First-principles data

| Crystal | Space group | System | Method | Remark | Work function Φ [eV] |
|---|---|---|---|---|---|
| V2MoMn | - | (110) film, about 8 Å thick, with Hf for the outermost Mn | HSE06 | - | 4.57 |
| (11-20)-oriented Hf<sub>4</sub>SnC<sub>2</sub>Se surface | P-6m2 | 5.0 Å thick film | optPBE-vdW | - | 3.83 |
| TaSnS<sub>4</sub> | P2<sub>1</sub>/m | ultrathin sheet, 1L | MVS | - | 5.78 |
| (001)-oriented Pb<sub>2</sub>RuBiO<sub>6</sub> surface | P2<sub>1</sub>/c | 12.5 Å thick film | LDA | not the ground state; doubtful | 4.14 |
| (110)-oriented Y<sub>3</sub>Co<sub>2</sub>Zn surface | P4/mmm | 9.4 Å thick film | PBEsol | - | 3.38 |
| (11-20)-oriented Y<sub>4</sub>N<sub>3</sub> surface | R-3m | 6.9 Å thick film | HSE06 | - | 3.01 |
| LiTaIrAl | F-43m | (110) surface, 15.1 Å film | HISS | - | 3.86 |
| (100)-oriented Ti<sub>4</sub>MoIr<sub>3</sub> surface | I4/mmm | 8.8 Å thick film | HSE06 | - | 4.66 |